First-principles data

Formula, Space group, Theory, Remark, Bulk modulus [GPa], lab value
GaAl3As3Bi, R3m, DFT-r2SCAN, -, 65, -
Mg2AlGa3Ge2N8, Cm, PET-OMAD-S (machine-learned potential), -, 157, -
tetratantalum hafnium pentacarbide, I4/mmm, DFT-PBEsol, -, 327, -
indium(III) antimonide, -, MACE-MPA-0 (machine-learned potential), -, 40, bulk modulus 46 GPa (zincblende)
Ti2AgAl3, Cmmm, PET-OMat-S (machine-learned potential), -, 104, -
KPbP, P63mc, SevenNet-0 (machine-learned potential), -, 17, -
Fe4Si7Ge, Imm2, PET-OMat-S (machine-learned potential), -, 128, -
ThZrTiO6, Cm, DFT-PBEsol, -, 149, -
FeMnPtPd2Ni3, Pm, DFT-r2SCAN, -, 184, -
wolframite-type indium tantalate, -, DFT-r2SCAN, -, 190, bulk modulus 179 GPa (wolframite)
LaPt4Au8, I4/mmm, MACE-MPA-0 (machine-learned potential), -, 124, -
strontium metavanadate, C2/m, DFT-PBEsol, doubtful: two programs disagree under PBEsol, 79, -